Simulation summary

Zr2VCo3 in P63/mmc; GGA-PBEsol; density of states within about 0.4 eV of the Fermi level 1.105 states/eV per atom; shear modulus (Hill average) 79.36 GPa; Young's modulus (Hill average) 209.1 GPa; elastic constant C11 334.4 GPa; elastic constant C12 101.0 GPa; elastic constant C13 130.7 GPa
BaCuSn3 in I4mm; HSE12; computed band gap 0.00 eV
Pt6AlIn in Fm-3m; r²SCAN; Poisson's ratio (Hill average) 0.338; longitudinal speed of sound in a polycrystal 4.429 km/s; transverse speed of sound in a polycrystal 2.190 km/s; elastic Debye temperature 293.8 K
AuTiHfN in #63, (001)-oriented surface, thickness t = 8.6 Å; rev-vdW-DF2; work function 4.16 eV